DFT results

Q: What does PBEsol+SOC give for intermetallic NbMo in R-3m, no. 166 (remark: doubtful: it includes the strain energy of another functional's geometry)?
A: The relative energy vs. the Imm2 polymorph is 370.0 meV per atom.

Task: estimate the PBEsol+DMFT result for intermetallic TiCoIrPt in P4_222, no. 93.
Answer: largest screened d-shell local moment in the paramagnetic phase 1.168 μ_B, highest instantaneous on-site magnetic moment of the d electrons 1.704 μ_B and quasiparticle mass enhancement 2.849

Task: estimate the PET-MAD-S 1.6+D3(BJ) (machine-learned potential) result for C8H2F4O4 in C2/m (at 4.5 GPa).
Answer: V/N 9.7 Å³/atom

Task: estimate the TM result for intermetallic TiZnCu in P6/mmm, no. 191 (remark: doubtful: it includes the strain energy of another functional's geometry).
Answer: formation energy from the elements -0.15 eV per atom

Q: What does MACE-MPA-0 (machine-learned potential) give for Ba3Bi2N7 in I4/mmm?
A: The bulk modulus K is 70 GPa.

Q: What does r2SCAN give for Cs2NaCoC6N6 in Fm-3m, no. 225 (+2.4% (001) biaxial strain) (remark: doubtful)?
A: The effective mass of electrons is 6.89 m₀.

Q: What does SOGGA give for hafnium titanium silicide (Hf2Ti2Si3) in C2/m, no. 12?
A: The formation energy from the elements is -0.69 eV per atom.

Q: What does r²SCAN+rVV10 give for TiZr2S5Se in Cm, no. 8?
A: The calculated VBM–CBM gap is 0.68 eV.

Task: estimate the GFN1-xTB (tight binding) result for 2H-SiC in P63mc.
Answer: GH 132.9 GPa, polycrystalline Young's modulus (Hill) 327.2 GPa, C11 396.5 GPa, C12 121.8 GPa, C13 80.01 GPa and C33 469.4 GPa
As measured, SiC (phase not stated) has a shear modulus of 181 GPa (sublimed, 3.157 g/cm3). As measured, SiC (α, P63mc) has a Young's modulus of 414 GPa (ceramic).

Q: What does PBEsol give for Ag3HfRh8 in P3m1 (remark: without LO-TO splitting)?
A: The ω_max(Γ) is 342 cm⁻¹.

Q: What does PBEsol+D3(BJ) give for C20F14N4 in P-1 (at 3 GPa) (remark: doubtful)?
A: The directional harmonic mean hole mass ⟨1/mh*⟩⁻¹ is 8.231 m₀.

Task: estimate the LDA result for HfZr3Ni2Ge2Si2 in Cm, no. 8 (-4.5% (010) biaxial strain) (remark: doubtful: the average over energy may be far from the value at the Fermi level itself, and can even change the other way).
Answer: average DOS within approximately ±0.2 eV of the Fermi level 0.466 states/eV per atom